Compound, Space group, Case, Theory, Remark, Result
a free-standing (011) film of 16 cation layers cut from monoclinic (P21/c) HfO2, -, bare, r2SCAN+rVV10, not checked against measurements, "layer-averaged cation Bader charge (cation layer 7 from the surface, mean of top and bottom) 2.65 e; layer-averaged cation Bader charge (cation layer 8 from the surface, mean of top and bottom) 2.65 e"
gaseous IrO2H, -, name: hydridodioxoiridium, ωB97X-D3(BJ), -, "harmonic vibrational wavenumber (mode 1 of 6, in increasing order) 247 1/cm; harmonic vibrational wavenumber (mode 2 of 6, in increasing order) 349 1/cm; harmonic vibrational wavenumber (mode 3 of 6, in increasing order) 767 1/cm; harmonic vibrational wavenumber (mode 4 of 6, in increasing order) 1058 1/cm; harmonic vibrational wavenumber (mode 5 of 6, in increasing order) 1110 1/cm; harmonic vibrational wavenumber (mode 6 of 6, in increasing order) 2330 1/cm"
the gas-phase dissociative ionization e⁻ + BMeEt → BMe + C2H5⁺ + 2 e⁻, -, -, CCSD(T)//ωB97X-D3(BJ), not checked against measurements, thermochemical threshold at 0 K 11.01 eV
gas-phase dissociative ionization e⁻ + MoCl5(SMe2) → MoCl4(SMe2)⁺ + Cl + 2 e⁻, -, -, ωB97M-V//ωB97X-D3(BJ), not checked against measurements, thermochemical threshold at 0 K 9.93 eV
"C2H4 adsorbed on Mo(110), with half a layer of O in threefold hollows (2×1)", -, "coverage 0.89 per nm², intact", RPBE, not checked against measurements; a bond of the surface opens, "adsorption energy, defined as E(adsorbate/surface) − E(surface) − E(free adsorbate) -0.30 eV"
oxygen vacancy in 3:2:1 amorphous In-Ga-Zn oxide (In:Ga:Zn cation ratio), -, model 3 (174 atoms/cell), HISS + transition-state theory with r2SCAN prefactors, a learned potential made the glass; not checked against measurements; corrected for the glass's own relaxation, "activation energy of diffusion for the defect in the +2 charge state, 100–400 °C 1.30 eV; log10 of the Arrhenius prefactor of the diffusivity in cm²/s for charge +2 between 100 and 400 °C -1.9"
In-doped wurtzite AlN with In on 16.7% of cation sites, -, "cell and ions relaxed to zero stress, one Al40In8N48 SQS cell, single ferroelectric domain", LDA, not checked against measurements, "piezoelectric coefficient e33 1.45 C/m2; piezoelectric coefficient e31 -0.64 C/m2; piezoelectric coefficient e15 -0.40 C/m2; clamped-film piezoelectric coefficient e31,f -1.09 C/m2"
gaseous ZrF4(PMe3), -, name: tetrafluoro(trimethylphosphine)zirconium, r2SCAN-D4//ωB97X-D3(BJ), not checked against measurements; the ion is at best metastable; a dipole-bound anion wouldn't show in this basis, adiabatic EA 0.04 eV
gas-phase reaction Si(OCH3)3(CH2CH2CH3) + cyclo[OSiH2OSiH2OSiH2] → Si(OCH3)2(CH2CH2CH3)(OSiH2OSiH2OSiH2OCH3), -, second reactant: a molecular model of a siloxane ring of three Si; surface modeled: silica, r2SCAN-D4//ωB97X-D3(BJ), not checked against measurements; a lower saddle may exist, 298 K enthalpy of the transition structure for elementary step 1 of 2 on the singlet PES relative to infinitely separated reactants 38.5 kJ/mol
rock salt-type ZnO:Ca (4.17% of cations), -, "σ = 0, single SQS configuration, Zn46Ca2O48", LDA, the same calculation in r2SCAN+rVV10 missed its lab check, relative energy with respect to the wurtzite phase 190.5 meV per formula unit
clean (0001) face of beta-Si3N4, -, "etch step CH2F2(g) → CH2F (on 1 N) + F (on 1 Si) (CH2F2 breaking its C-F bond), computational cell spanning 1.50 nm² in the surface plane", transition-state theory on HSE06-D3(BJ)//r2SCAN+rVV10, "not checked against measurements; the surface is metastable, as it has a lower form", "log10 k (k in s⁻¹, reaction from the adsorbed state, 25 °C) 8.3; log10 k (k in s⁻¹, reaction from the adsorbed state, 250 °C) 10.2; log10 k (k in s⁻¹, reaction from the adsorbed state, 600 °C) 11.3"
(101) surface of α-cristobalite SiO2 with 4.9 Q³ silanols/nm², -, "gain peak (mostly the O-H stretch of OH bonded to Ru and Si) in the infrared difference spectrum (after less before, reacting groups only, field normal to the surface, 20 cm-1 line width) of the step O-H* + RuCp2 → O-Ru(C5H5)* + CpH, cell covering 1.6 square nanometres", r2SCAN+rVV10, not checked against measurements; the product may have lower forms, "IR intensity gain per cell, expressed as a single line of equal peak height 6.3 km/mol"
cubic CeO2, -, chromium in an interstitial position, G0W0@r2SCAN + r2SCAN relaxation energies, a lower state may be missing; less sure for a partly filled d or f shell; r2SCAN misplaces the host's 4f levels; a charge may not be stable; an unsure finite-size correction; the host's gap may be too narrow; not converged with the cell's size; not checked against measurements, charge-state transition level (5+/6+) referenced to the VBM -0.24 eV
bare Cu(111), -, "reaction Ru(tmm)(CO)3 → Ru(CO)3* + tmm* (Ru(tmm)(CO)3 = tricarbonyl(trimethylenemethane)ruthenium) at a full inhibitor layer of hexanethiol (bound by HexSH → C6H13S* + ½ H2; 6.1 per nm²), 1.48 nm² cell", rev-vdW-DF2//r2SCAN+rVV10, "not checked against measurements; from a constrained structure, not a true saddle; the inhibitors move aside, over an unknown barrier", "E_TS − E(separated reactants) 7.95 eV; activation barrier relative to the adsorbed state 8.18 eV; ΔE_TS = E_TS(with inhibitor) − E_TS(without inhibitor), best site on each surface 7.95 eV"
low-density non-crystalline InGaZnO4 (mass density 4.75 g/cm³), -, "Zn atom (bonded to 4 O; 3.38 Å from the defect) at an O vacancy holding one H (charge -1; as H on metal; the missing O was bonded to 1 In, 2 Ga and 1 Zn; nearest metals Ga at 1.9 Å, Ga at 2.2 Å, In at 2.3 Å, Ga at 2.9 Å and Zn at 3.0 Å)", r2SCAN, "such values missed their lab check; a learned potential made the glass; metals trap two of the electrons, and in HSE06 such forms are almost never as stable as charge +1", ⁶⁷Zn quadrupolar coupling constant C_Q 18.3 MHz; quadrupole asymmetry parameter η 0.81
SiH2Cl* → SiHCl* + H* step on the Ni-terminated δ-Ni2Si(100) slab (axes b < a < c), -, -, harmonic transition-state theory on r2SCAN+rVV10//rev-vdW-DF2, the same calculation in rev-vdW-DF2 missed its lab check on barriers, "log10(k_f/s⁻¹) at 200 °C 10.1; log10(k_f/s⁻¹) at 300 °C 10.8; log10(k_f/s⁻¹) at 400 °C 11.3; common logarithm of the rate constant of the back reaction in s⁻¹ per site, at 300 °C and unit coverages 13.1"
the gas-phase dissociative electron attachment e⁻ + HfClBr2 → HfBr2⁻ + Cl, -, -, PBE0-D3(BJ)//ωB97X-D3(BJ), not checked against measurements, thermochemical threshold at 0 K 3.88 eV
"amorphous multicomponent oxide with In, Ga and Zn cations in a mole ratio of 1:1:4", -, "O atom (bonded to 4 Zn; 3.95 Å from the defect) at an O vacancy (charge +2; the missing O was bonded to 1 In and 3 Zn; nearest metals In at 2.0 Å, Zn at 2.4 Å, Zn at 2.4 Å, Zn at 2.5 Å and Zn at 3.1 Å)", LAK on r2SCAN geometries, such values missed their lab check; a learned potential made the glass, oxygen-17 quadrupolar coupling C_Q -1.95 MHz
"dissociative attachment of a free electron to SiFCl2I (gas phase, products SiCl2I⁻ and F)", -, -, ωB97M-V//ωB97X-D3(BJ), not checked against measurements, thermochemical threshold at 0 K 3.31 eV
borophosphosilicate glass with three B and two P to 14 Si (modelled as Si28B6P4O75), -, one He atom, transition-state theory on r2SCAN on r2SCAN+rVV10 geometries, not checked against measurements; the glass is a bond-switching model; uncertain by an order of magnitude or more; a real film may be far more permeable, "base-10 logarithm of the dilute-gas permeability P in mol/(m s Pa) at 25 °C, median across 5 cells -16.9; base-10 logarithm of the dilute-gas permeability P in mol/(m s Pa) at 200 °C, median across 5 cells -15.4; base-10 logarithm of the dilute-gas permeability P in mol/(m s Pa) at 400 °C, median across 5 cells -14.6; base-10 logarithm of the dilute-gas permeability P in mol/(m s Pa) at 900 °C, median across 5 cells -13.8"
gas-phase reaction Zr(nPr)4 → ZrH(nPr)3 + propene, -, -, ωB97M(2)//PBE0-D3(BJ), not checked against measurements, reaction enthalpy ΔH_r at T = 298 K 112.6 kJ/mol
Mn (single atom) / free-standing pristine 1L 1H-MoSe2, -, at the saddle point for penetration through the sheet, r2SCAN+rVV10, -, "perpendicular distance from the mid-plane of the sheet 1.70 Å; Bader effective charge of Mn, positive for electron loss 0.58 e; Hirshfeld-partitioned spin magnetization on Mn 3.08 μ_B; total magnetic moment 3 μ_B; shortest manganese–selenium distance 2.25 Å; shortest manganese–molybdenum distance 2.41 Å"
NbSi2, P6222, Nb on Si's site paired with one Si vacancy, r2SCAN, this method missed its lab check on diffusion in compounds, "migration energy along the c axis 1.69 eV; c-axis diffusion activation energy Q, E_f + E_m, stoichiometric composition at 300 °C 6.09 eV"
clean Si(001)-2×1, -, "band of the Si-Cl stretch of Cl bonded to Si (one mode per cell) at the reacting site after the step SiH3Cl(g) → SiH2Cl* + H* (at the two atoms of one dimer (bare Si and bare Si)), 2.4 nm² cell", PBEsol, not checked against measurements; the product may have lower forms, infrared intensity per cell for polarization perpendicular to the surface 4.2 km/mol